* amorphous Si3N4 film surface with NH2 and NH site densities of 4.3 and 4.3 nm⁻², respectively, MoCl5 adsorbed on a full inhibitor layer of CF3C2H4SH (bound by CF3C2H4SH + NH2* → C3H4SF3* + NH3; 3.4 per nm²), cell footprint 1.16 nm²: transition-state theory on optB88-vdW//r²SCAN+rVV10 (remark: not checked against measurements; one patch of a glass that a learned potential made; the slab has a lower form; with estimated vibrations) Arrhenius activation energy for molecular desorption (400 °C) 0.64 eV, log10 of the first-order rate constant for molecular desorption in s⁻¹ at 250 °C 10.3, log10 of the first-order rate constant for molecular desorption in s⁻¹ at 400 °C 11.7, log10 of the first-order rate constant for molecular desorption in s⁻¹ at 550 °C 12.6
* amorphous SiO2 with 4.1 OH per nm², HCOOH adsorbed, 1.45 nm² cell: transition-state theory on r²SCAN+rVV10 (remark: not checked against measurements; one patch of a glass that a learned potential made; the slab has a lower form) Arrhenius activation energy for molecular desorption (250 °C) 0.81 eV, log10(ν_des / s⁻¹) for desorption of the intact molecule at 250 °C 17.3, log10 of the first-order rate constant for molecular desorption in s⁻¹ at 150 °C 7.7, log10 of the first-order rate constant for molecular desorption in s⁻¹ at 250 °C 9.5, log10 of the first-order rate constant for molecular desorption in s⁻¹ at 350 °C 10.8, log10 of the first-order rate constant for molecular desorption in s⁻¹ at 450 °C 11.6
* amorphous Al2O3 with 7.2 OH per nm², Mo(CO)6 adsorbed on a full inhibitor layer of butylphosphonic acid (bound by BuPO3H2 + OH* → PC4H10O3* + H2O; 5.4 per nm²), less one molecule per cell,, 1.11 nm² cell: transition-state theory on rev-vdW-DF2//r²SCAN+rVV10 (remark: not checked against measurements; one patch of a glass that a learned potential made; the reference layer relaxed to a lower form; the slab has a lower form; with estimated vibrations) Arrhenius activation energy for molecular desorption (250 °C) 0.37 eV, log10 of the first-order rate constant for molecular desorption in s⁻¹ at 150 °C 11.9, log10 of the first-order rate constant for molecular desorption in s⁻¹ at 250 °C 12.8
* clean W(110), (cyclopentadienyl)tris(dimethylamido)hafnium adsorbed on a full inhibitor layer of hexafluoroacetylacetone (enol) (bound by Hhfac → C5HO2F6* + ½ H2; 2.0 per nm²), cell footprint 1.48 nm²: transition-state theory on optB88-vdW//r²SCAN+rVV10 (remark: not checked against measurements; with estimated vibrations) Arrhenius activation energy for molecular desorption (250 °C) 1.06 eV, log10 of the first-order rate constant for molecular desorption in s⁻¹ at 150 °C 6.5, log10 of the first-order rate constant for molecular desorption in s⁻¹ at 250 °C 8.9, log10 of the first-order rate constant for molecular desorption in s⁻¹ at 350 °C 10.5
* bare Ru(0001), bis(ethylbenzene)molybdenum adsorbed, 1.01 nm² cell: transition-state theory on optB88-vdW//r²SCAN+rVV10 (remark: not checked against measurements; a structure isn't fully relaxed; crowded by its periodic images; the adsorbed molecule has a nearly broken bond) Arrhenius activation energy for molecular desorption (250 °C) 2.81 eV, log10 of the first-order rate constant for molecular desorption in s⁻¹ at 150 °C -15.0, log10 of the first-order rate constant for molecular desorption in s⁻¹ at 250 °C -8.5, log10 of the first-order rate constant for molecular desorption in s⁻¹ at 350 °C -4.2, log10 of the first-order rate constant for molecular desorption in s⁻¹ at 450 °C -1.1
* amorphous HfO2 with 6.7×10¹⁴ OH/cm², Mo(C6H6)2 adsorbed, cell footprint 1.19 nm²: transition-state theory on r²SCAN+rVV10 (remark: not checked against measurements; a structure isn't fully relaxed; one patch of a glass that a learned potential made) Arrhenius activation energy for molecular desorption (250 °C) 1.05 eV, log10(ν_des / s⁻¹) for desorption of the intact molecule at 250 °C 16.4, log10 of the first-order rate constant for molecular desorption in s⁻¹ at 150 °C 3.9, log10 of the first-order rate constant for molecular desorption in s⁻¹ at 250 °C 6.4, log10 of the first-order rate constant for molecular desorption in s⁻¹ at 350 °C 8.0, log10 of the first-order rate constant for molecular desorption in s⁻¹ at 450 °C 9.1
* clean TiN(100), tricarbonyl(trimethylenemethane)ruthenium adsorbed on a full inhibitor layer of HCOOH (bound by HCOOH → CHO2* + ½ H2; 5.6 per nm²), less one molecule per cell,, cell footprint 1.78 nm²: transition-state theory on optB88-vdW//r²SCAN+rVV10 (remark: not checked against measurements; with estimated vibrations) Arrhenius activation energy for molecular desorption (250 °C) 1.10 eV, log10 of the first-order rate constant for molecular desorption in s⁻¹ at 150 °C 6.2, log10 of the first-order rate constant for molecular desorption in s⁻¹ at 250 °C 8.7, log10 of the first-order rate constant for molecular desorption in s⁻¹ at 350 °C 10.4